formula, space group, system, functional, remark, result
gaseous Si(CH2SiMe3)F3, -, name: trifluoro(trimethylsilylmethyl)silane, ωB97X-D3(BJ), -, zero-point energy 4.057 eV
clean tungsten (110) surface, -, "reaction C4H9* + NH3 → C4H10 + NH2* at a full inhibitor layer of butanethiol (bound by BuSH → C4H9* + S* + ½ H2; 2.7 per nm²), 1.48 nm² cell", r2SCAN+rVV10, this method missed its lab check on layers' densities and losses, ΔE‡ relative to the separated reactants 0.73 eV; reaction energy from the separated reactants to the adsorbed products -1.14 eV; E(separated products) − E(separated reactants) -0.63 eV; energy required to desorb the gaseous product 0.51 eV
isolated Mn⁰–Y⁰ atom pair, -, "lowest electronic state found, head-on collision, by centre-of-mass energy", scalar-relativistic LDA, not checked against measurements, distance of closest approach at 1 eV 1.597 Å; distance of closest approach at 3 eV 1.528 Å; distance of closest approach at 10 eV 1.391 Å; distance of closest approach at 30 eV 1.219 Å; distance of closest approach at 100 eV 0.997 Å; distance of closest approach at 300 eV 0.797 Å
amorphous-phase InGaZnO4, -, "In atom (neighbours O at 2.04, 2.04, 2.12 and 2.15 Å; nearest metal Ga at 2.94 Å; 2.48 Å from the defect) at an O vacancy (charge +2; the missing O was bonded to 2 In and 2 Zn; nearest metals Zn at 2.0 Å, In at 2.2 Å, In at 2.5 Å, Zn at 2.6 Å and Ga at 3.1 Å)", r²SCAN, "such values missed their lab check, which had only other elements; a learned potential made the glass; includes a lasting rearrangement of the glass", ¹¹⁵In quadrupolar coupling constant C_Q -209 MHz; EFG asymmetry parameter η 0.83
GeSi3, P-4m2, "Cr on the Ge site, an ordered alloy", DD-RSH-CAM, may be too deep; less sure for a partly filled d or f shell; this method missed its lab check, ε(0/-1) − E_v 0.61 eV; E_c − ε(0/-1) 0.29 eV
amorphous indium gallium zinc oxide with an atomic ratio of In:Ga:Zn = 2:1:1, -, "In atom (bonded to 5 O; to 6 O without the defect; 2.43 Å from the defect) at an O vacancy (charge +2; the missing O was bonded to 3 In and 1 Zn; nearest metals In at 2.1 Å, In at 2.4 Å, Zn at 2.5 Å, In at 2.8 Å and Zn at 3.1 Å)", HSE06 on r2SCAN geometries, "such values missed their lab check, which had only other elements; a learned potential made the glass; includes a lasting rearrangement of the glass; the sign means little, as η is near 1", ¹¹⁵In quadrupolar coupling constant C_Q 342 MHz
the reaction 3 Al(N(CH3)2)3(g) + Ni(CH2CHCH2)Cp(g) → NiAl3(s) + 17/5 CpH(g) + 9 HCN(g) + 173/10 H2(g), -, -, r2SCAN+rVV10//rev-vdW-DF2, "this method missed its lab check, putting depositions too far uphill", ZPE-uncorrected reaction energy (electronic energies only) 25.57 eV; Gibbs free energy of reaction at 200 °C and 1 bar partial pressure of each gas 4.45 eV; Gibbs free energy of reaction at 300 °C and 1 bar partial pressure of each gas 0.95 eV; Gibbs free energy of reaction at 400 °C and 1 bar partial pressure of each gas -2.57 eV
3C-silicon carbide, -, "complex of a Si vacancy and a C vacancy, 3C polytype, charge -1, spin 1/2, about Cs symmetry, nucleus: C with 4 Si at 1.88 to 1.91 Å, 2.94 Å from the atom with the most spin", r2SCAN on HSE06 geometries, in a test radical the isotropic part was over 25% off the all-electron value, isotropic HFCC for ¹³C 16.9 MHz; ¹³C anisotropic hyperfine parameter b (A∥ = a + 2b) 3.48 MHz
the reaction C2H5* → CH3* + CH2* on Mo(321), -, -, harmonic transition-state theory on r2SCAN+rVV10//rev-vdW-DF2, the same calculation in rev-vdW-DF2 missed its lab check on barriers, "log10 of the forward rate constant in s⁻¹ at 200 °C -0.7; log10 of the forward rate constant in s⁻¹ at 300 °C 1.8; log10 of the forward rate constant in s⁻¹ at 400 °C 3.5; 300 °C reverse rate constant per site at unit coverages, log10(k/s⁻¹) -3.2"
single O2 molecule in an interstitial position in amorphous 2:1 In-Zn oxide, -, "at a site beside a void where it rests at charge 0 as a triplet O2 molecule, with O bonded to no metal, and O bonded to no metal, Fermi level at the conduction band minimum, against O2 gas", HSE06, "a learned potential made the glass; not checked against measurements, and a related check on crystals missed; without dispersion; one site in one model", formation energy in charge state 0 1.22 eV; formation energy in charge state -1 0.46 eV; formation energy in charge state -2 -0.06 eV
splitting of chemisorbed CH2CC into adsorbed CHCC and a hydrogen adatom on Si-terminated NiSi2(111), -, -, rev-vdW-DF2, -, "d_TS(C-H), breaking bond 1.78 Å; magnitude of the TS imaginary frequency with the slab atoms held fixed 944 cm⁻¹; q_Bader(ads) at the TS -1.83 e; ZPE correction to E_a,fwd -0.19 eV"
"silylated SiO2 (α-cristobalite, (101) face) with 2.4 –OSi(CH₃)₃ and 2.4 residual OH per nm²", -, "O atom (in a molecule with no bond to the surface; bonded to H and C; accepting an H bond from O, donating an H bond to O) of intact adsorbed MeOH, coverage 0.61 per nm²", PBEsol ΔSCF on r2SCAN+rVV10 geometries, not checked against measurements; one of several forms of this termination, shift in oxygen 1s binding energy from that of oxygen bonded to hydrogen and carbon in methanol vapour -1.35 eV
monoclinic HfO2, P21/c, "F on O's site, in its lowest form at each charge", r²SCAN, not checked against measurements, "minimum principal component of the elastic dipole tensor, charge state -1, Fermi level at the valence band maximum (positive for expansion) -0.3 eV; middle eigenvalue of the elastic dipole tensor, charge state -1, E_F at the valence band maximum (positive for lattice expansion) 2.7 eV; highest elastic dipole principal value for the defect with charge -1, Fermi level at the top of the valence band (expansion positive) 10.7 eV"
reactant complex of the gas-phase abstraction TaH3Cp2 + H → TaH2Cp2 + H2, -, doublet, ωB97X-D3(BJ), -, length of the Ta–H bond that is cleaved in the reaction 1.75 Å; MBO(Ta–H) for the bond broken during the reaction 0.90; H–H distance (bond formed in the reaction) 3.14 Å; H–H Mayer bond order (bond formed in the reaction) 0.00
clean amorphous Al2O3, -, "surface Al atom (bonded to 3 O, and to Cl of the adsorbate; 0.2 Å below the adsorbate-free surface's top heavy atom) beside reacted SiCl4 (split into Cl2Si (on O) and 2 × Cl (on Al)), coverage 0.90 per nm²", HSE06 ΔSCF on r2SCAN+rVV10 geometries, "its lab check passed, but had no case like this; one small patch, and a learned potential made the glass; other products may be lower", Al 2p3/2 binding energy shift relative to the substrate peak 0.63 eV
a Si dangling bond (backed by three O) near the interface of SiO2 on Si0.75Ge0.25(001) strained to Si, -, "3.6 Å into the amorphous SiO2 from interface 2, total charge +1, reaction: Si-H + H on an anion → bare Si + H2", HISS, one path at one site in one model; the same calculation in HSE06 missed its lab check, "ΔE of the initial state vs. lone neutral DB, free H2 and one hole at E_VBM(Si0.75Ge0.25) -0.69 eV; energy of the transition structure minus the summed energies of a lone neutral dangling bond, a gas-phase H2 molecule and a hole at the Si0.75Ge0.25 VB maximum 0.15 eV; E_FS relative to isolated DB⁰ + H2(g) + h⁺ at the Si0.75Ge0.25 VBM -0.28 eV"
amorphous In-Ga mixed oxide with a molar In-to-Ga ratio of 1:5, -, "Ga atom (bonded to 5 O; 3.56 Å from the defect) at an O vacancy holding one H (charge -1; as H on metal; the missing O was bonded to 3 Ga; nearest metals Ga at 2.1 Å, Ga at 2.2 Å, Ga at 2.3 Å, Ga at 3.1 Å and Ga at 3.7 Å)", LAK on r2SCAN geometries, "such values missed their lab check; a learned potential made the glass; metals trap two of the electrons, and in HSE06 such forms are almost never as stable as charge +1; includes a lasting rearrangement of the glass", NQCC C_Q for Ga-71 20.2 MHz
SnO(001) capped with amorphous Al2O3, -, mean line of the regular O atoms inside the SnO in a stack, PBEsol ΔSCF on HSE06+D3(BJ) geometries, one small model of the interface, "oxygen 1s core-electron binding energy (ref. SnO VBM, single-line experimental calibration) 530.59 eV"
gas-phase reaction Hdmap → CH3N(CH2)CH3 + CH3CHOH, -, Hdmap: 1-dimethylamino-2-propanol, RPBE//PBE0-D3(BJ), not checked against measurements, reaction enthalpy at 298 K 261.3 kJ mol⁻¹
Ni2HfSi2, I4/mmm, "(111) top surface, current along [1-10], single crystal with fully diffuse surfaces", r2SCAN + a Boltzmann size-effect model, not checked against measurements; its bulk resistivity comes from a calculation that missed its lab check, electrical resistivity as a 5 nm thin film at 295 K 23.3 μΩ cm; electrical resistivity as a 10 nm thin film at 295 K 19.5 μΩ cm; electrical resistivity as a 20 nm thin film at 295 K 17.4 μΩ cm
silicon, -, "complex of a H interstitial and substitutional S, charge +1, C3v symmetry, local vibrational mode: the highest of 2, mainly a stretch of Si-H", r²SCAN, -, harmonic frequency shift on replacing the defect's hydrogen with deuterium -557.9 cm⁻¹; harmonic H/D frequency ratio with the defect's H replaced by D 1.393; isotopic shift Δν in the harmonic approximation (³⁰Si relative to ²⁸Si at a site 1.51 Å from the H of the defect) -1.9 cm⁻¹
amorphous indium gallium zinc oxide with an atomic ratio of In:Ga:Zn = 2:1:3, -, "O atom (bonded to 2 In and 1 Ga; 3.01 Å from the defect) at interstitial H (charge +1; as a hydroxyl; nearest metals Zn at 2.5 Å, Zn at 2.5 Å, In at 2.7 Å, Zn at 2.7 Å and In at 3.0 Å)", r²SCAN, "not checked against measurements; a learned potential made the glass; without the cell's charged background, about 0.2 eV higher per unit of positive charge; with the core hole its sign may differ", "O 1s binding energy shift without final-state effects, relative to the O average in the defect-free film -0.27 eV; initial-state O 1s core-level shift (CLS) from the same atom's binding energy in the pristine structure -0.40 eV"
gaseous TaCl3⁻, -, "quartet, anion of: tantalum trichloride", ωB97X-D3(BJ), a ground state's spin is unsure, zero-point energy 0.072 eV
adsorbate-free Ru(0001), -, "Ga atom (in C2H6Ga; bonded to 2 C, and to 3 Ru of the surface) of the adsorbed product of the step GaMe3 → GaMe2* + Me*, coverage 0.99 per nm²", r2SCAN on r2SCAN+rVV10 geometries, the product may have lower forms, "ground-state Bader charge of Ga 0.82 e; Bader charge of Ga with the core hole (hole charge included) 0.79 e; number of electrons gained by the adsorbate on core-hole formation from Bader analysis, which overestimates the charge transfer 0.95"
the aqueous cleavage of the Si-F bond of Si(OSiH3)3-F (a cluster model of fluorinated SiO2) by acid hydrolysis with H3O⁺, -, "3 further explicit waters, etchant at 1 mol/L, associative path", LC-ωPBE-D3(BJ)/SMD//B3LYP-D4, "this method missed its lab check; the change with temperature is unreliable; probably too high, as the hydronium must stay beside the bond", "log₁₀(k_TST/s⁻¹) per bond (80 °C, [etchant] = 1 M) -4.8; log₁₀(k_TST/s⁻¹) per bond (160 °C, [etchant] = 1 M) -3.5"
gaseous V(OH)3⁺, -, "doublet, cation of: trihydroxovanadium", ωB97X-D3(BJ), -, net atomic charge of vanadium in the Hirshfeld scheme 0.90 e; Hirshfeld group charge of each hydroxido ligand 0.03 e; Hirshfeld atomic spin population of vanadium 1.04; Hirshfeld spin per OH ligand -0.01
the aqueous equilibrium [VOF2(H2O)3]⁺ + HF ⇌ [VOF2(HF)(H2O)2]⁺ + H2O, -, -, DLPNO-CCSD(T)/CBS//B3LYP-D4 plus ωB97M-V/SMD solvation with no outer waters, "not checked against measurements, and ωB97M-V/SMD's mean absolute error on binding constants is 8.1 log units", decimal logarithm of the equilibrium constant K at 25 °C -5.5
adsorbate-free Cu(100), -, "C atom (in C3H9Si; bonded to 3 H and Si; one of 3 alike) of the adsorbed product of the step SiMe3(NMe2) → SiMe3* + NMe2*, coverage 0.99 per nm²", PBEsol ΔSCF on r2SCAN+rVV10 geometries, not checked against measurements; the product may have lower forms, "shift in carbon 1s binding energy, after adding the work function of the surface without adsorbate, from that of C bonded to 3 H and one Si in N,N-dimethyltrimethylsilylamine vapour -1.32 eV"
the gas-phase reaction InMe(NH2)2 → In(NH2)2 + Me, -, -, a collision-limit estimate on ωB97M-V//PBE0-D3(BJ), not checked against measurements, upper bound on log10(k∞/s⁻¹) at 200 °C -12.4; upper bound on log10(k∞/s⁻¹) at 300 °C -7.2; upper bound on log10(k∞/s⁻¹) at 400 °C -3.5
polar orthorhombic (Pca21) ZrO2 with Ca on 3.12% of the cation sites and compensating vacancies on 1.56% of the O sites, -, "(111) film at +1% biaxial strain, one quasi-random Zr31CaO63 cell, uniform polarization reversal with the polar and spacer layers swapping roles", LDA, not checked against measurements, "polarization switching barrier 34.9 meV per formula unit; energy of the polarization-reversed state with respect to the starting state, for a fixed dopant arrangement 16.5 meV per formula unit; spontaneous polarization P_s (half the switched charge along c) 49.6 μC/cm2"
c-CCHCHCHCHCH/Ir(111), -, -, rev-vdW-DF2, -, "d_min(C–Ir), adsorbate C to surface Ir 2.00 Å; maximum C-C bond length within the adsorbate 1.48 Å"
SrCdGe, Pnma, "r2SCAN structure, axes b < a < c", PBEsol + Boltzmann transport with a constant relaxation time, the same calculation in r2SCAN missed its lab check on Hall coefficients for a constant mean free path; the mean Hall coefficient's sign depends on the scattering that is assumed, "low-field ordinary Hall constant at 295 K for a field applied along the a direction (positive if hole-like) -5.11 ×10⁻¹⁰ m³/C; ordinary low-field Hall coefficient R_H for B ∥ b at 295 K (negative for electrons) -2.80 ×10⁻¹⁰ m³/C; ordinary Hall coefficient R_0 in the low-field limit (T = 295 K, H ∥ c, negative for electrons) 7.87 ×10⁻¹⁰ m³/C; directionally averaged low-field Hall coefficient R_0 at T = 295 K -0.016 ×10⁻¹⁰ m³/C"